Compound & Symmetry & Functional & Volume scaling exponent of the magnetic moment & Bulk modulus [GPa] \\
\hline
V5Cr4Ga & P4/mmm & r²SCAN & 4.56 & 123 \\